C$_{10}$H$_{11}$N$_3$O (space group Cc) by r2SCAN+rVV10 shifted to the HSE06 gap -> n(589 nm) at 20° from the a axis 1.59, refractive index along the b axis at 589 nm 1.79, index of refraction at 589 nm for light polarized 40° from the c-axis 2.38
LaSiP (space group Cmcm) by r2SCAN meta-GGA -> elastic tensor component C$_{11}$ 132 GPa, elastic tensor component C$_{12}$ 26.7 GPa, elastic tensor component C$_{13}$ 49.0 GPa, elastic tensor component C$_{22}$ 166 GPa, elastic tensor component C$_{23}$ 34.1 GPa, elastic tensor component C$_{33}$ 138 GPa
C$_{14}$H$_{20}$N$_4$S (space group P2$_1$) by r2SCAN+rVV10 shifted to the HSE06 gap -> index of refraction at 589 nm for light polarized 28° from the c-axis 1.89, refractive index along the b axis at 589 nm 2.09, n(589 nm) at 30° from the a axis 2.13
Cs$_3$TaTe$_4$ (cesium tantalum telluride) (space group I$\bar{4}$3m) by r2SCAN+rVV10 -> energy above the ground-state hull 62 meV atom⁻¹, cohesive energy of the solid 3.57 eV/atom, D$_{calc}$ 4.84 g/cm^3, formation energy with SOC -0.979 eV/atom
KDyVCl6 (space group P-31c) by r2SCAN+U+rVV10 -> net moment of the non-4f electrons 3 μB per formula unit, magnetisation excluding the 4f contribution 0.14 T
NbMoRhPt intermetallic (space group Pmmm) by r2SCAN meta-GGA -> reflectance at 450 nm 62 %, reflectance at 550 nm 65 %, reflectance at 633 nm 62 %, reflectance at 650 nm 61 %
Mn$_3$Co intermetallic (space group Immm) by r2SCAN meta-GGA -> bulk elastic modulus 113 GPa
CaRhB (calcium rhodium boride) (space group P4/nmm) by r2SCAN+rVV10 -> zz component of the Ca electric-field-gradient tensor in its principal axis system -2.44 ×10²¹ V/m², electric field gradient asymmetry η at the calcium nucleus 0.00, Ca NQCC (absolute value) 2.40 MHz, highest ν$_{NQR}$(Ca) 0.515 MHz, zz component of the Rh electric-field-gradient tensor in its principal axis system 11.7 ×10²¹ V/m², electric field gradient asymmetry η at the rhodium nucleus 0.00
MgSn2Br6 (space group C2/m) by r2SCAN+SOC -> VB spin splitting 0.00 meV, coefficient α of the SOC-induced valence-band spin splitting 0.00 eV Å, conduction band spin-splitting energy 0.00 meV, spin-splitting coefficient α for conduction electrons 0.00 eV Å
Hg$_3$GaI (mercury gallium iodide) (space group P1) by r2SCAN+rVV10 -> calculated band gap E$_g$ 0.00 eV
Tl$_2$CdNiF$_6$ (thallium cadmium nickel fluoride) (space group Fm$\bar{3}$m) by r2SCAN+U shifted to the HSE06 gap -> static index of refraction (electronic only) 1.80, optical permittivity ε$_{opt}$ 3.25, real part of the complex refractive index at 589 nm 1.84, V-number 33, photon energy at which the direct absorption coefficient reaches 1 μm⁻¹ 4.94 eV, calculated absorption onset relative to the band gap 0.26 eV
Zr$_4$CoRh$_3$ intermetallic (space group Pm) by r2SCAN meta-GGA -> Zr 4d PDOS per atom integrated over occupied states 2.9, centre of gravity of the occupied Zr 4d states with respect to the Fermi energy -2.49 eV, Co 3d PDOS per atom integrated over occupied states 7.9, centre of gravity of the occupied Co 3d states with respect to the Fermi energy -1.75 eV, Rh 4d PDOS per atom integrated over occupied states 8.3, centre of gravity of the occupied Rh 4d states with respect to the Fermi energy -3.02 eV
Ca$_3$Pd$_7$Bi$_4$ intermetallic (space group C2/m) by r2SCAN meta-GGA -> Pd–Bi nearest-neighbor distance 2.68 Å, NN Pd–Pd separation 2.79 Å, Ca–Pd nearest-neighbor distance 2.94 Å
Mg$_4$Ag$_3$In intermetallic (space group P4/mmm) by r2SCAN meta-GGA -> heat of formation -0.18 eV/atom
La$_5$NiRe$_3$O$_{16}$ (lanthanum nickel rhenium oxide) (space group P$\bar{1}$) by r2SCAN+U shifted to the HSE06 gap -> n(589 nm) at 52° from the b axis 2.00, index of refraction at 589 nm for light polarized 40° from the c-axis 2.88, n(589 nm) at 38° from the b axis 2.92
YCuAl$_3$ intermetallic (space group I4mm) by r2SCAN meta-GGA -> ħω_p (intraband, unscreened) 4.69 eV, unscreened plasma energy (minimum over polarisation directions) 3.95 eV, lowest plasmon energy 14.61 eV, fraction of incident sunlight absorbed by an opaque specimen 40 %, daylight transmittance of a 10 nm film 18 %, energy width ΔE of the hyperbolic window 0.00 eV
BiSF (space group P6$_3$mc) by r2SCAN+SOC -> VB spin splitting 37 meV, conduction band spin-splitting energy 680 meV
Zr$_6$CI$_{12}$ (space group R$\bar{3}$) by r2SCAN+rVV10 -> elastic shear modulus 16.2 GPa, Young modulus 38.6 GPa, Poisson coefficient 0.19, D$_{calc}$ 5.60 g/cm^3, bulk modulus −V(∂P/∂V) 20.7 GPa, universal elastic anisotropy index 0.14
Ca4CdTe5 (space group R-3m) by r2SCAN+rVV10 -> energy above the ground-state hull 43 meV atom⁻¹, cohesive energy of the solid 3.87 eV/atom, D$_{calc}$ 4.86 g/cm^3, formation energy with SOC -1.593 eV/atom
Y$_3$Co$_7$Zn$_2$ intermetallic (space group R$\bar{3}$m) by r2SCAN meta-GGA -> Y 4d PDOS per atom integrated over occupied states 2.4, centre of gravity of the occupied Y 4d states with respect to the Fermi energy -2.43 eV, Co 3d PDOS per atom integrated over occupied states 7.8, centre of gravity of the occupied Co 3d states with respect to the Fermi energy -2.41 eV, Zn 3d PDOS per atom integrated over occupied states 9.9, centre of gravity of the occupied Zn 3d states with respect to the Fermi energy -7.59 eV
Y$_6$Ni$_2$Al intermetallic (space group Immm) by r2SCAN meta-GGA -> bulk elastic modulus 60 GPa
WRuIr$_6$ intermetallic (space group P4/mmm) by r2SCAN meta-GGA -> absorption cross section per unit volume of a small sphere in water from 400 to 700 nm 7.6 μm²/μm³, absorption cross section per unit volume of a small sphere in water from 700 to 1350 nm 2.7 μm²/μm³
gamma-NaFeO$_2$ by r2SCAN+U -> Bader partial charge averaged over Na sites 0.88 e, Bader partial charge averaged over Fe sites 1.78 e, Bader partial charge averaged over O sites -1.33 e
TlAsBr4 (space group C2/c) by r2SCAN+rVV10 -> Tl 6s PDOS per atom integrated over occupied states 2.0, centre of gravity of the occupied Tl 6s states with respect to the top of the valence band -3.69 eV, Tl 6p PDOS per atom integrated over occupied states 0.8, As 4s PDOS per atom integrated over occupied states 1.9, centre of gravity of the occupied As 4s states with respect to the top of the valence band -9.88 eV, As 4p PDOS per atom integrated over occupied states 2.4
MgCu intermetallic (space group R$\bar{3}$m) by r2SCAN meta-GGA -> absorptive part of the interband relative permittivity at 3 eV 8.5, absorptive part of the interband relative permittivity at 5 eV 3.0
Sc$_6$ZnBi$_2$ intermetallic (space group P$\bar{6}$2m) by r2SCAN meta-GGA -> wavelength of the reflectance dip 480 nm, reflectance R(λ$_{dip}$) 36 %
BaYCoMnO5 (space group Cm) by r2SCAN+U -> Co–O nearest-neighbor distance 1.97 Å, Mn–O nearest-neighbor distance 1.98 Å, Y–O nearest-neighbor distance 2.37 Å, Ba–O nearest-neighbor distance 2.73 Å
CaMg$_7$Zn$_5$ intermetallic (space group Imm2) by r2SCAN meta-GGA -> absorptive part of the interband relative permittivity at 0.5 eV 140, absorptive part of the interband relative permittivity at 0.75 eV 75, absorptive part of the interband relative permittivity at 1 eV 53, absorptive part of the interband relative permittivity at 1.25 eV 50, absorptive part of the interband relative permittivity at 1.5 eV 37, absorptive part of the interband relative permittivity at 2 eV 21
CsBiSnTe$_3$ (cesium bismuth tin telluride) (space group P2$_1$/m) by r2SCAN+rVV10 -> cell volume per atom 40.9 Å³ per atom
SrCa$_2$Ti$_2$O$_7$ (strontium calcium titanium oxide) (space group P4$_2$/mnm) by r2SCAN shifted to the HSE06 gap -> static index of refraction (electronic only) 2.12, optical permittivity ε$_{opt}$ 4.49, real part of the complex refractive index at 589 nm 2.19, long-wavelength birefringence 0.030, 589 nm birefringence 0.033, V-number 22
Mg3PtGa3Si2 (space group P-62m) by r2SCAN meta-GGA -> (ρλ)_max (worst transport axis) 26.1 ×10⁻¹⁶ Ω m²
Fr$_3$NaLi$_2$(BO$_3$)$_2$ (space group P$\bar{1}$) by r2SCAN meta-GGA -> Bader partial charge averaged over Fr sites 0.86 e, Bader partial charge averaged over Na sites 0.88 e, Bader partial charge averaged over Li sites 0.89 e, Bader partial charge averaged over B sites 2.36 e, Bader partial charge averaged over O sites -1.66 e